DFT results

a-InZnO (In:Zn = 1:1), Zn atom (bonded to 4 O; 3.43 Å from the defect) at interstitial H (charge -1; as a hydroxyl; nearest metals Zn at 2.4 Å, Zn at 2.4 Å, Zn at 2.5 Å, In at 2.7 Å and In at 3.0 Å) by r2SCAN (remark: not checked against measurements; a learned potential made the glass; it may ionize in a larger cell; metals trap two of the electrons, and in HSE06 such forms are almost never as stable as charge +1; without the cell's charged background, about 0.2 eV higher per unit of positive charge; with the core hole its sign may differ) -> initial-state Zn 1s core-level shift (CLS) from the mean Zn binding energy in the defect-free film 0.00 eV, initial-state zinc 1s core-electron binding energy minus that of the same atom without the defect -0.16 eV
non-crystalline In–Ga–Zn oxide with [In]:[Ga]:[Zn] = 2:1:1, O atom (bonded to 4 In; 2.62 Å from the defect) at an O vacancy (charge +2; the missing O was bonded to 3 In and 1 Zn; nearest metals In at 2.2 Å, In at 2.6 Å, Zn at 2.7 Å, In at 2.7 Å and In at 3.3 Å) by HSE06 on r²SCAN geometries (remark: such values missed their lab check; a learned potential made the glass; includes a lasting rearrangement of the glass) -> ¹⁷O QCC (C_Q) 3.14 MHz
SiCH3 adsorbed on Mo(110) precovered with 12.5 C per nm², 1.12 nm² cell by optB88-vdW//rev-vdW-DF2 (remark: the same calculation in rev-vdW-DF2 missed its lab check on clean surfaces; the surface itself rearranges; the layer rearranges into a lower form than its reference; the layer has a lower arrangement that the search missed; may include a further rebuilding of the surface) -> formation energy taking CH₄(g), SiH₄(g) and H₂(g) as reference states -1.54 eV, change in adsorption energy relative to the clean surface (positive = weaker binding) -0.29 eV
amorphous SiO2 with 4.1 OH per nm², C atom (in a molecule with no bond to the surface; bonded to 2 O and C) of intact adsorbed EtCOOH, coverage 0.69 per nm² by r²SCAN ΔSCF on r²SCAN+rVV10 geometries (remark: not checked against measurements; one small patch, and a learned potential made the glass; the surface is metastable, as it has a lower form) -> core-level C 1s binding-energy shift (relative to C bonded to 2 O and C in gaseous EtCOOH) -0.39 eV, initial-state part of the C 1s shift (relative to C bonded to 2 O and C in gaseous EtCOOH) 0.57 eV, final-state (screening) part of the C 1s shift (relative to C bonded to 2 O and C in gaseous EtCOOH) -0.96 eV